Simulation summary

When the removal of one surface atom as SiH(g) on H/Si(111), coverage 5.2 H nm⁻², adsorbed on the clean 2×2 adatom/rest-atom reconstruction (surface unit cell of 1.53 nm²) is calculated with r2SCAN+rVV10 (remark: not checked against measurements; a rebuilt layer, which a real surface needn't reach; an upper bound), the energy required for removal at the least strongly held site found, any ligands being taken from the surface is 5.09 eV.